First-principles data

Q: What does r²SCAN+rVV10 give for SiH2Cl2 on β-Si3N4(0001) (6.0 Si-H/nm², 6.0 NH/nm²) (coverage 0.67 per nm², intact)?
A: The d_min(Cl_ads···H_surf), nonbonded is 2.85 angstrom, the largest-magnitude change in Si-Cl bond length on adsorption (signed) is 0.014 angstrom and the largest-magnitude change in Si-H bond length on adsorption (signed) is -0.012 angstrom.